the reaction Ni(iPr-amd)2* → Ni(iPr-amd)* + iPr-amd* on Al/Ni-terminated NiAl(110) precovered with 2.4 CH3 per nm² (1.64 nm² cell, iPr-amd: N,N'-diisopropylacetamidinate) was studied in harmonic transition-state theory on optB88-vdW//rev-vdW-DF2 (remark: the same calculation in rev-vdW-DF2 missed its lab check on clean surfaces' barriers; any barrier to entering the layer is left out; only an estimate, as no saddle converged; may be too fast, as any rise to the separated fragments isn't counted), where its decadic logarithm of the reactive sticking coefficient at 300 °C in the absence of blocking by the layer equals 0.0. HI* decomposition into H* + I* on nickel/silicon-terminated NiSi(111) with 6.0 I per nm² already adsorbed (in-plane cell area 1.16 nm²) was studied in harmonic transition-state theory on rev-vdW-DF2 (remark: this method missed its lab check on clean surfaces' barriers), where its decadic logarithm of the reactive sticking coefficient at 300 °C in the absence of blocking by the layer equals -6.0. the HCOOH* → HCO* + OH* elementary step on ruthenium (0001) with 1.9 1,3-cyclohexadiene molecules per square nanometre (1.59 nm² cell, chd: 1,3-cyclohexadiene) was studied in harmonic transition-state theory on rev-vdW-DF2 (remark: this method missed its lab check on clean surfaces' barriers; any barrier to entering the layer is left out), where its decadic logarithm of the reactive sticking coefficient at 300 °C in the absence of blocking by the layer equals -0.2. CH₃CH₂I* → C₂H₅* + I* on Cp-precovered Rh(111) (1.9 Cp/nm²) (in-plane cell area 1.57 nm²) was studied in harmonic transition-state theory on rev-vdW-DF2 (remark: this method missed its lab check on clean surfaces' barriers; any barrier to entering the layer is left out), where its decadic logarithm of the reactive sticking coefficient at 300 °C in the absence of blocking by the layer equals 0.0. the elementary step HCOOH* → HCO* + OH* over Mo(321) in the presence of 3.0 preadsorbed (CH₃)₃CN species per nm² (in-plane cell area 1.67 nm²) was studied in harmonic transition-state theory on RPBE//rev-vdW-DF2 (remark: the layer has a lower arrangement that the search missed; counts from the reactant's rearranged layer; the top may be too high, as its layer is in a higher form than the reactant's; the search may have missed a lower arrangement of the layer; any barrier to entering the layer is left out), where its decadic logarithm of the reactive sticking coefficient at 300 °C in the absence of blocking by the layer equals -7.9. the reaction Ir(CH2CHCHCH2)(Cp)* → Ir(Cp)* + CH2CHCHCH2* on Ir(111) precovered with 1.9 (Cp) per nm² (1.61 nm² cell) was studied in harmonic transition-state theory on RPBE//rev-vdW-DF2 (remark: the layer has a lower arrangement that the search missed; DFT didn't follow the whole path; may be too fast, as any rise to the separated fragments isn't counted), where its decadic logarithm of the reactive sticking coefficient at 300 °C in the absence of blocking by the layer equals -25.9. Within harmonic transition-state theory on RPBE//rev-vdW-DF2, the reaction Mo(N(CH3)2)4* → Mo(CH3NCH2)(N(CH3)2)3* + H* on Si-terminated tetragonal MoSi2(112) precovered with 4.8 I per nm² (in-plane cell area 1.65 nm²) (remark: the layer rearranges into a higher form than its reference, and a lower one may exist; any barrier to entering the layer is left out; may be too fast, as any rise to the separated fragments isn't counted) is found to have a decadic logarithm of the reactive sticking coefficient at 300 °C in the absence of blocking by the layer of -21.3. the reaction WF6* → WF5* + F* on Si-terminated tetragonal WSi2(112) precovered with 6.4 Cl per nm² (1.24 nm² cell) was studied in harmonic transition-state theory on optB88-vdW//rev-vdW-DF2 (remark: the same calculation in rev-vdW-DF2 missed its lab check on clean surfaces' barriers; the layer has a lower arrangement that the search missed; the surface itself rearranges; may include a further rebuilding of the surface; may be too fast, as any rise to the separated fragments isn't counted), where its decadic logarithm of the reactive sticking coefficient at 300 °C in the absence of blocking by the layer equals -4.7. the reaction IrCl(CO)3* → IrCl(CO)2* + CO* on Si-terminated IrSi(011) (axes b < a < c) precovered with 7.6 CH3 per nm² (1.57 nm² cell) was studied in harmonic transition-state theory on RPBE//rev-vdW-DF2 (remark: the layer rearranges into a higher form than its reference, and a lower one may exist; any barrier to entering the layer is left out; may be too fast, as any rise to the separated fragments isn't counted), where its decadic logarithm of the reactive sticking coefficient at 300 °C in the absence of blocking by the layer equals -33.2. dissociation of adsorbed SiHCl₃ into SiCl₃* and H* on Si-terminated CoSi₂(111) bearing 3.4 acetylacetonate per nm² (1.49 nm² cell, acac: acetylacetonate) was studied in harmonic transition-state theory on rev-vdW-DF2 (remark: this method missed its lab check on clean surfaces' barriers; the layer has a lower arrangement that the search missed; counts from the reactant's rearranged layer; the barrier may be too low, as DFT didn't follow the whole path; a lower path may have been missed; may be too fast, as any rise to the separated fragments isn't counted), where its decadic logarithm of the reactive sticking coefficient at 300 °C in the absence of blocking by the layer equals -19.0. the dissociation of SiH₃CH₃* into SiH₂CH₃* and H* on the Si-terminated NiSi₂(111) surface precovered with 15.6 Si atoms/nm² (in-plane cell area 1.15 nm²) was studied in harmonic transition-state theory on RPBE//rev-vdW-DF2, where its log10 of the reaction probability per incident gas molecule at 300 °C equals -12.7. Within harmonic transition-state theory on r²SCAN+rVV10//rev-vdW-DF2, the reaction Co(iPr-amd)2* → Co(CH3CH(CH2)NC(CH3)NCH(CH3)CH3)(iPr-amd)* + H* on Co/Si-terminated CoSi(100) precovered with 2.6 CH3 per nm² (1.56 nm² cell, iPr-amd: N,N'-diisopropylacetamidinate) (remark: the same calculation in rev-vdW-DF2 missed its lab check on clean surfaces' barriers; the energy of spin polarization is rev-vdW-DF2's; the slab's lower magnetic state isn't used; may be too fast, as any rise to the separated fragments isn't counted; may be bound too weakly, as this method favours another spin) is found to have a decadic logarithm of the reactive sticking coefficient at 300 °C in the absence of blocking by the layer of 0.0. Within harmonic transition-state theory on RPBE//rev-vdW-DF2, the reaction AlH(CH3)2* → AlH(CH3)* + CH3* on Al/Rh-terminated RhAl(110) precovered with 11.9 F per nm² (1.01 nm² cell) (remark: the layer has a lower arrangement that the search missed; the surface itself rearranges; may include a further rebuilding of the surface; may be too fast, as any rise to the separated fragments isn't counted) is found to have a decadic logarithm of the reactive sticking coefficient at 300 °C in the absence of blocking by the layer of 0.0. the reaction I2* → 2 I* on Si-terminated MnP-type RhSi(011) (axes b < a < c) precovered with 8.8 Cl per nm² (in-plane cell area 1.58 nm²) was studied in harmonic transition-state theory on r²SCAN+rVV10//rev-vdW-DF2 (remark: the same calculation in rev-vdW-DF2 missed its lab check on clean surfaces' barriers; the saddle has no imaginary mode on a rigid slab; any barrier to entering the layer is left out), where its decadic logarithm of the reactive sticking coefficient at 300 °C in the absence of blocking by the layer equals -2.8. the reaction Si2Cl6* → 2 SiCl3* on Si-terminated Mo3Si(110) precovered with 3.0 CO per nm² (1.35 nm² cell) was studied in harmonic transition-state theory on RPBE//rev-vdW-DF2 (remark: any barrier to entering the layer is left out; DFT didn't follow the whole path; may be too fast, as any rise to the separated fragments isn't counted), where its decadic logarithm of the reactive sticking coefficient at 300 °C in the absence of blocking by the layer equals -21.8. the SiHCl₃* → SiCl₃* + H* step on CsCl-type RuSi(110) with Ru/Si termination and 16.5 Ru atoms nm⁻² of precoverage (in-plane cell area 0.97 nm²) was studied in harmonic transition-state theory on rev-vdW-DF2 (remark: this method missed its lab check on clean surfaces' barriers; the program warned about an electronic state; the saddle is mainly another motion than the bond's breaking; may be too fast, as any rise to the separated fragments isn't counted), where its log10 of the reaction probability per incident gas molecule at 300 °C equals -0.1. the reaction Sc(Me-amd)3* → Sc(CH3NC(CH3)NCH2)(Me-amd)2* + H* on Al/Sc-terminated Al3Sc(111) precovered with 10.3 Sc per nm² (2.03 nm² cell, Me-amd: N,N'-dimethylacetamidinate) was studied in harmonic transition-state theory on r²SCAN+rVV10//rev-vdW-DF2 (remark: the same calculation in rev-vdW-DF2 missed its lab check on clean surfaces' barriers; the barrier may be too high, as the path starts above the reactants' lowest state; the surface itself rearranges; may be too fast, as any rise to the separated fragments isn't counted), where its log10 of the reaction probability per incident gas molecule at 300 °C equals 0.0. Within harmonic transition-state theory on optB88-vdW//rev-vdW-DF2, AlH(CH₃)₂* dissociation into Al(CH₃)₂* and H* on Al-terminated Al₃Ti(110) with 6.4 preadsorbed I atoms per nm² (in-plane cell area 1.4 nm²) (remark: the same calculation in rev-vdW-DF2 missed its lab check on clean surfaces' barriers; the layer has a lower arrangement that the search missed; the barrier may be far too high, as the path may not begin at the reactant's lowest pose; counts from the reactant's rearranged layer; the top may be too high, as its layer is in a higher form than the reactant's; any barrier to entering the layer is left out) is found to have a decadic logarithm of the reactive sticking coefficient at 300 °C in the absence of blocking by the layer of -0.7. Within harmonic transition-state theory on RPBE//rev-vdW-DF2, Si₂H₆* dissociation to SiH₃SiH₂* + H* on the (101̄2) face of Si-terminated NbSi₂ carrying 3.9 N(CH₃)₂ per nm² (in-plane cell area 1.53 nm²) (remark: the layer rearranges into a higher form than its reference, and a lower one may exist) is found to have a decadic logarithm of the reactive sticking coefficient at 300 °C in the absence of blocking by the layer of -12.9. the reaction Ti(N(CH3)2)4* → Ti(N(CH3)2)3* + N(CH3)2* on Si-terminated C54-TiSi2(111) precovered with 8.8 Si per nm² (1.82 nm² cell) was studied in harmonic transition-state theory on RPBE//rev-vdW-DF2 (remark: the barrier may be far too high, as the path may not begin at the reactant's lowest pose; the search may have missed a lower arrangement of the layer), where its log10 of the reaction probability per incident gas molecule at 300 °C equals -19.9.